First-principles data

| Formula | Space group | System | Theory | Remark | Result |
|---|---|---|---|---|---|
| As2Te2Se | P21/m | - | HSE | doubtful: it includes the strain energy of another functional's geometry | heat of formation 0.0 eV atom⁻¹ |
| LaHfN2 | R-3m | - | HSE | - | computed band gap 0.0 eV |
| LaCu4In | F-43m | - | GGA-PBEsol | - | mean atomic volume 16 Å3/atom |
| Cd4HgTe5 | R3m | +3% shear deformation between [11-20] and [0001] | r²SCAN | - | lowest Γ-point phonon frequency excluding acoustic modes (imaginary reported as negative) 17.38 cm-1 |
| CaRhGa | P4/nmm | - | HSE | - | bulk modulus 56 GPa |
| LiIn2NbO6 | R3 | - | DD-r²SCANH | - | computed band gap 5.5 eV |
| HfZr2S2Se4 | P3m1 | biaxially strained by -0.75% in the (0001) plane | PET-OMAD-S+D3(BJ) (machine-learned potential) | - | elastic strain energy 1.022 meV per atom; ⟨σ_∥⟩ (tension positive) -1.018 GPa |
| Sr2Fe2OS2H2 | I4/mmm | - | TM | doubtful: it includes the strain energy of another functional's geometry | heat of formation -1.1 eV atom⁻¹ |
| W3MoS3Se5 | P3m1 | biaxially strained by +2% in the (0001) plane | r²SCAN+D3(BJ) | - | computed band gap 0.3 eV |
| Ba2ZnSeO6 | Fm-3m | biaxially strained by +2.4% in the (001) plane | GGA-PBEsol | - | lowest Γ-point phonon frequency excluding acoustic modes (imaginary reported as negative) 69.83 cm-1 |
| AgCuF6 | R-3 | - | HISS | - | elastic Debye temperature θ_D 381.2 K |
| Ti2PdSi2 | Immm | - | GGA-PBEsol | - | mean atomic volume 15 Å3/atom |
| W2Nb3C5 | P-6m2 | - | MACE-MPA-0 (machine-learned potential) | - | Hill shear modulus 136.2 GPa; modulus of elasticity (Hill average) 363.0 GPa; single-crystal elastic constant C11 544.2 GPa; single-crystal elastic constant C12 239.7 GPa; single-crystal elastic constant C13 254.4 GPa; single-crystal elastic constant C33 692.3 GPa |
| CsRbTe2 | Pmc21 | +2% biaxial strain in (001), no Poisson relaxation | HSE | - | average nearest-neighbor distance ⟨d_NN⟩ 3.291 Å; shortest bond length from Rb to its first coordination sphere 3.698 Å; largest Rb–ligand distance in the first coordination shell 4.497 Å |
| PdPtIn2 | Fm-3m | - | HSE | - | lowest Γ-point phonon frequency excluding acoustic modes (imaginary reported as negative) 80.88 cm-1 |
| Be (beryllium) | P63/mmc | +1.8% shear deformation between [0001] and [11-20] | GGA-PBEsol | - | density of states within about 0.2 eV of the Fermi energy 0.069 states/eV per atom; polarization-averaged intraband plasma energy 5.742 eV; ρ_0λ averaged over transport directions 18.93 10⁻¹⁶ Ω m²; elastic strain energy 1.384 meV per atom; shear stress 3.120 GPa |